Q: What does transition-state theory on optB88-vdW//r2SCAN+rVV10 give for H2 adsorbed on amorphous TiO2 with 4.1 OH per nm², carrying the product of O-H* + MoF6 → O-MoF5* + HF (with that O pulled off the surface in the product's settled form) (1.46 nm² surface unit cell) (remark: not checked against measurements; one patch of a glass that a learned potential made; the precursor's own reaction is doubtful; the reference surface relaxed to a lower form)?
A: The base-10 logarithm of the rate constant for desorption of the intact molecule in s⁻¹ at 150 °C is 12.2, the base-10 logarithm of the rate constant for desorption of the intact molecule in s⁻¹ at 250 °C is 12.1, the base-10 logarithm of the rate constant for desorption of the intact molecule in s⁻¹ at 350 °C is 12.0 and the base-10 logarithm of the rate constant for desorption of the intact molecule in s⁻¹ at 450 °C is 11.9.

Task: estimate the transition-state theory on HSE06-D3(BJ)//r2SCAN+rVV10 result for PCl3 adsorbed on H-terminated Si(110) (one H per top-layer Si atom) (1.25 nm² surface unit cell) (remark: not checked against measurements).
Answer: base-10 logarithm of the rate constant for desorption of the intact molecule in s⁻¹ at 150 °C 12.2 and base-10 logarithm of the rate constant for desorption of the intact molecule in s⁻¹ at 250 °C 12.9

Task: estimate the transition-state theory on rev-vdW-DF2//r2SCAN+rVV10 result for tricarbonyl(1,3-cyclohexadiene)ruthenium adsorbed on a full inhibitor layer of butylphosphonic acid (bound by BuPO3H2 + OH* → PC4H10O3* + H2O; 3.4 per nm²) on amorphous SiO₂ with 4.1 OH/nm² (1.45 nm² surface unit cell) (remark: not checked against measurements; one patch of a glass that a learned potential made; the slab has a lower form; with estimated vibrations).
Answer: base-10 logarithm of the rate constant for desorption of the intact molecule in s⁻¹ at 150 °C 12.6

Task: estimate the transition-state theory on optB88-vdW//r2SCAN+rVV10 result for a full inhibitor layer of trimethylamine (bound by NMe3 → NMe3*) on amorphous HfO2 with 6.7 OH per nm² (1.19 nm² cell, 1.7 molecules per nm²) (remark: r2SCAN+rVV10 missed its lab check on layers' densities and losses; one more molecule would fit; one patch of a glass that a learned potential made; this layer may not form).
Answer: base-10 logarithm of the rate constant for desorption of the intact molecule in s⁻¹ at 150 °C 9.8, base-10 logarithm of the rate constant for desorption of the intact molecule in s⁻¹ at 250 °C 11.2, base-10 logarithm of the rate constant for desorption of the intact molecule in s⁻¹ at 350 °C 12.2 and base-10 logarithm of the rate constant for desorption of the intact molecule in s⁻¹ at 450 °C 12.8

Task: estimate the transition-state theory on rev-vdW-DF2//r2SCAN+rVV10 result for (cyclopentadienyl)trimethoxohafnium adsorbed on a full inhibitor layer of bis(dimethylamino)dimethylsilane (bound by SiMe2(NMe2)2 → SiC6H17N2* + ½ H2; 1.9 per nm²) on bare ruthenium(0001) (1.57 nm² surface unit cell) (remark: not checked against measurements; with estimated vibrations).
Answer: base-10 logarithm of the rate constant for desorption of the intact molecule in s⁻¹ at 150 °C 12.4

Q: What does transition-state theory on rev-vdW-DF2//r2SCAN+rVV10 give for tetrakis(dimethylamido)molybdenum adsorbed on a full inhibitor layer of butanethiol (bound by BuSH → C4H9S* + ½ H2; 5.6 per nm²), less one molecule per cell, on clean (100) surface of TiN (1.78 nm² surface unit cell) (remark: not checked against measurements; its electronic state is in doubt; the reference layer relaxed to a lower form; with estimated vibrations)?
A: The base-10 logarithm of the rate constant for desorption of the intact molecule in s⁻¹ at 150 °C is 12.1.

Task: estimate the transition-state theory on optB88-vdW//r2SCAN+rVV10 result for W(CO)6 adsorbed on a full inhibitor layer of aniline (bound by aniline + OH* → C6H6N* + H2O; 4.5 per nm²) on amorphous Al₂O₃ with 7.2 OH/nm² (1.11 nm² surface unit cell) (remark: not checked against measurements; one patch of a glass that a learned potential made; the slab has a lower form; with estimated vibrations).
Answer: base-10 logarithm of the rate constant for desorption of the intact molecule in s⁻¹ at 150 °C 12.2

Q: What does transition-state theory on optB88-vdW//r2SCAN+rVV10 give for HfI4 adsorbed on a full inhibitor layer of butanal (bound by butanal → C4H7O* + ½ H2; 4.0 per nm²) on bare tungsten(110) (1.48 nm² surface unit cell) (remark: not checked against measurements; with estimated vibrations)?
A: The base-10 logarithm of the rate constant for desorption of the intact molecule in s⁻¹ at 150 °C is 12.9.

Task: estimate the transition-state theory on optB88-vdW//r2SCAN+rVV10 result for bis(ethylbenzene)molybdenum adsorbed on a full inhibitor layer of butylphosphonic acid (bound by BuPO3H2 → PC4H10O3* + ½ H2; 5.9 per nm²) on bare molybdenum(110) (1.54 nm² surface unit cell) (remark: not checked against measurements; with estimated vibrations).
Answer: base-10 logarithm of the rate constant for desorption of the intact molecule in s⁻¹ at 150 °C 11.5 and base-10 logarithm of the rate constant for desorption of the intact molecule in s⁻¹ at 250 °C 12.8

Q: What does transition-state theory on HSE06-D3(BJ)//r2SCAN+rVV10 give for H2 adsorbed on AlN(0001) with 0.75 ML NH₂ and 0.25 ML NH₃ on the surface Al atoms, after the reaction N-H* + MoCl₅ → N-MoCl₄* + HCl (1.00 nm² surface unit cell) (remark: not checked against measurements; the polar slab has an unscreened field; the precursor's own reaction is doubtful)?
A: The base-10 logarithm of the rate constant for desorption of the intact molecule in s⁻¹ at 250 °C is 12.8, the base-10 logarithm of the rate constant for desorption of the intact molecule in s⁻¹ at 350 °C is 12.7 and the base-10 logarithm of the rate constant for desorption of the intact molecule in s⁻¹ at 450 °C is 12.6.

Task: estimate the transition-state theory on r2SCAN+rVV10 result for tricarbonyl(trimethylenemethane)ruthenium adsorbed on a full inhibitor layer of aniline (bound by aniline + OH* → C6H6N* + H2O; 3.8 per nm²) on disordered RuO₂ layer on Ru(0001), with 3.8 OH per nm² (a model of ruthenium's native oxide) (1.57 nm² surface unit cell) (remark: not checked against measurements; one patch of a glass that a learned potential made; with estimated vibrations).
Answer: base-10 logarithm of the rate constant for desorption of the intact molecule in s⁻¹ at 150 °C 12.5

Task: estimate the transition-state theory on rev-vdW-DF2//r2SCAN+rVV10 result for tricarbonyl(trimethylenemethane)ruthenium adsorbed on a full inhibitor layer of butanethiol (bound by BuSH → C4H9S* + ½ H2; 5.4 per nm²), less one molecule per cell, on bare platinum(111) (1.67 nm² surface unit cell) (remark: not checked against measurements; with estimated vibrations).
Answer: base-10 logarithm of the rate constant for desorption of the intact molecule in s⁻¹ at 150 °C 12.7